Simulation summary

[DFT-r2SCAN] quaternary Heusler MnCoNiSn, ε_biax = +1% in the (001) plane (remark: without LO-TO splitting): top zone-centre optical mode = 233 1/cm
[r2SCAN+D3(BJ)] H2Hg2O3 in P-3m1, on the lattice of H2Cd2O3: frequency of the lowest Γ-point optical mode (negative values denote imaginary frequencies) = -254.8 1/cm
[PET-OMat-S (machine-learned potential)] CaRhPtO6 in P312: bulk modulus B0 = 92 GPa
[DFT-PBEsol] LiAlS2 in I-42d: low-frequency dielectric constant = 6.9
[PET-OMat-S (machine-learned potential)] HfCoNiGa in Imm2: V/N = 13.9 Å^3/atom
[PET-OMAD-S (machine-learned potential)] BeZn3S2Se2 in R3m: heat of formation = -0.78 eV per atom
[DFT-r2SCAN] MgSc2Ru in P4/mmm, fixed MgSc2Zr cell: density of states N(E) averaged over approximately EF ± 0.2 eV = 0.461 states/eV per atom, avg. Fermi velocity vF = 5.105 10⁵ m/s
[DFT-PBEsol] GaAl3N2P2 in P3m1, +3% biaxial strain in the (0001) plane (remark: without LO-TO splitting): top zone-centre optical mode = 675 1/cm
[DFT-HSE06] SrGeN2O8 in C2/m: V/N = 10.7 Å^3/atom
[DFT-r2SCAN] AgCu2I4 in P-42m (remark: without LO-TO splitting): top zone-centre optical mode = 154 1/cm
[DFT-HSE06] AgGaSeTe in I212121: computed lowest direct bandgap = 1.291 eV
[SCAN] GeZr3C3Sn in Pmm2: density of states N(E) averaged over approximately EF ± 0.2 eV = 0.440 states/eV per atom
[DFT-r2SCAN] Na2LaBiTe4 in P2/m (remark: without LO-TO splitting): top zone-centre optical mode = 153 1/cm
[DFT-r2SCAN] MgHfZn6 in P4/mmm: V/N = 15.9 Å^3/atom
[r2SCAN+D3(BJ)] Al3PAsSb in C2221, external pressure of 4.5 GPa: computed VBM–CBM gap = 1.46 eV
[DFT-PBEsol] Ti2GaAl3 in R-3m: frequency of the lowest Γ-point optical mode (negative values denote imaginary frequencies) = 74.09 1/cm